Computed values

formula, space group, functional, result
Sc3Pd, Pnma, DFT-r2SCAN, states at the Fermi level 1.18 per eV per atom
C₁₁H₁₁NO₃, P1̄, r2SCAN+rVV10, mean Bader charge (C) 0.35 e; mean Bader charge (H) 0.10 e; mean Bader charge (O) -1.21 e; mean Bader charge (N) -1.34 e
AgIrZn₆, Pmm2, DFT-r2SCAN, states at the Fermi level per eV per atom of its element (Ir 5d) 0.55; states at the Fermi level per eV per atom of its element (Ag 4d) 0.040; states at the Fermi level per eV per atom of its element (Zn 3d) 0.008
SrMgCr2O8, P-3m1, DFT-r2SCAN, mean electron effective mass 6.00 m_e
Rb3PbCr2Cl9, C2, r2SCAN+U+rVV10, energy above hull 34 meV/atom; density 3.53 g/cm³; formation energy with spin-orbit coupling -1.702 eV/atom
AlGaNi₄Zr₂, P3̄m1, DFT-r2SCAN, colour CIELAB (L*) 73; colour CIELAB (a*) -2; colour CIELAB (b*) -4; colour CIELAB (C*) 5
BaGe₃Zn₄, P4/mmm, DFT-r2SCAN, resistivity times mean free path along worst axis 31.2 ×10⁻¹⁶ Ω m²
LaSb, P4/mmm, r2SCAN+rVV10, wavelength (dip in reflectance) 510 nm; reflectance (dip in reflectance) 47 %
PtSiTb, Pnma, DFT-r2SCAN, formation energy -1.29 eV/atom
Cl₄NbORb, C2, r2SCAN+rVV10, mean Bader charge (Rb) 0.87 e; mean Bader charge (Nb) 2.59 e; mean Bader charge (O) -1.03 e; mean Bader charge (Cl) -0.61 e
AgTaS3, Cmcm, DFT-r2SCAN, elastic constant (C11) 188 GPa; elastic constant (C12) 41.6 GPa; elastic constant (C13) 52.2 GPa; elastic constant (C22) 116 GPa; elastic constant (C23) 74.8 GPa; elastic constant (C33) 239 GPa
BiInF4, I41/amd, DFT-r2SCAN, electron density of states mass 1.1 m_e; effective density of conduction states at 300 K 2.9e+19 per cm³; distance to the next conduction band 0.00 eV; hole mass 3.1 m_e; hole density of states mass 3.1 m_e; effective density of valence states at 300 K 1.4e+20 per cm³